crystal	symmetry	case	functional	remark	substitution energy [eV]
LaPd4Ag2	I4/mmm	In incorporated on the Ag sublattice, 1 in every 8 substituted	r2SCAN	-	-1.3
RbHS	R3m	Ra incorporated on the Rb sublattice, 1 in every 12 substituted	PET-MAD-S 1.6+D3(BJ) (machine-learned potential)	-	-1.3
trirutile Ta2VO6	-	Sb incorporated on the Ta sublattice, 1 in every 8 substituted	HSE06	not the ground state; doubtful: the cell isn't fully relaxed	5.8
Zr2Mo2C3	P-1	Cl incorporated on the C sublattice (next to 3 Mo and 3 Zr), 1 in every 15 substituted	PET-OMat-S (machine-learned potential)	-	2.5
D03 Fe3Ga	Fm-3m	Ni substituting for Fe (next to 8 Fe), 1 in 24	r2SCAN	-	0.3
YPdZnGe2	I-4m2	Si substituting for Ge, 1 in 10	SevenNet-l3i5 (machine-learned potential)	-	-0.3
PbSe2	I4/mcm	Hf incorporated on the Pb sublattice, 1 in every 8 substituted	HSE06	doubtful	-0.9
double perovskite Sr2AlTaO6	-	In incorporated on the Sr sublattice, 1 in every 8 substituted	LDA	doubtful: it includes the strain energy of another functional's geometry	6.1
BiSb3Te3	C2/m	Se incorporated on the Te sublattice (next to 3 Bi and 3 Sb), 1 in every 18 substituted	optB88-vdW	doubtful: it includes the strain energy of another functional's geometry	-0.3
Ta3Nb2Mo2P7	P3m1	Hf substituting for Nb (site 2 of 2), 1 in 6	r2SCAN	-	-0.2
UO2	Fm-3m	Cl substituting for O, 1 in 16	MACE-MPA-0 (machine-learned potential)	-	5.6
Ge5Si2	Cm	As incorporated on the Si sublattice (site 3 of 4), 1 in every 12 substituted	r2SCAN	-	0.6
Pd3Bi	Pmma	P incorporated on the Bi sublattice (site 2 of 2), 1 in every 8 substituted	rMS-RPBEl	-	0.5
NbTe4	C2/c	Rh substituting for Nb, 1 in 6	HSE06	doubtful: it includes the strain energy of another functional's geometry	2.4
Mg2Au9Ag	P4/mmm	Pb substituting for Mg, 1 in 4	r2SCAN+rVV10	-	2.2
CoSi4	P3121	Ir substituting for Co, 1 in 6	r2SCAN+rVV10	-	-0.7
Sb4STe5	-	P substituting for Te (site 3 of 3) in a sheet, 1 in 10	PBEsol	doubtful	0.9
WMo2S3Se3	P3m1	vanadium incorporated on the Mo sublattice (next to 3 S and 3 Se), 1 in every 8 substituted	r2SCAN+rVV10	-	-0.1
Pt2CuAl	P4/mmm	Ag substituting for Al, 1 in 8	rev-vdW-DF2	doubtful: it includes the strain energy of another functional's geometry	2.5
Ni2Sn	P6_3/mmc	Pd incorporated on the Ni sublattice (11-fold site), 1 in every 24 substituted	r2SCAN+rVV10	doubtful: it includes the strain energy of another functional's geometry	-0.1
Sr2PdAuIn4	Amm2	Pt substituting for Pd, 1 in 4	PBEsol	-	-0.2
MgRh2In	Fm-3m	Ag substituting for Rh, 1 in 16	PBEsol	-	0.5
La3SnO2	I4/mmm	H substituting for O, 1 in 10	MACE-MPA-0 (machine-learned potential)	-	5.2
CaRu2P2	I4/mmm	K incorporated on the Ca sublattice, 1 in every 5 substituted	TM	doubtful: it includes the strain energy of another functional's geometry	2.2
Sr3V2O8	R-3m	Lu incorporated on the Sr sublattice (10-fold site), 1 in every 6 substituted	r2SCAN+D3(BJ)-ATM	-	1.0
Sc3Cu2Zn	P4/mmm	Sn substituting for Zn, 1 in 4	vdW-DF-cx	doubtful: it includes the strain energy of another functional's geometry	-0.7
monoclinic TaTe2	C2/m	Hf incorporated on the Ta sublattice (site 1 of 2), 1 in every 9 substituted	r2SCAN+D3(BJ)	-	-1.1
Sc5As4S	I4/m	P incorporated on the As sublattice, 1 in every 16 substituted	HSE06	-	-0.2
HfMn8Al3	P3m1	In incorporated on the Al sublattice (next to 3 Al, 1 Hf and 12 Mn), 1 in every 9 substituted	PBEsol	-	1.3
cinnabar-type HgSe	P3221	Sn substituting for Se, 1 in 12	LDA	doubtful: it includes the strain energy of another functional's geometry	1.1
InAsS4	I-4	Ru incorporated on the As sublattice, 1 in every 5 substituted	rSCAN	doubtful: it includes the strain energy of another functional's geometry	0.6
MgPb4S5	C2/m	Sb incorporated on the Pb sublattice (site 1 of 2), 1 in every 12 substituted	WC	doubtful: it includes the strain energy of another functional's geometry	1.3